DFT results

At the hybrid DFT (HSE06) level, a freestanding sheet of PtHf₄S₈TeSe shows a calculated energy band gap of 0.72 eV.

According to HSE06@PBE, α-calcium difluoride has a calculated energy band gap of 9.23 eV. In experiments on it, the band gap is 12.2 eV.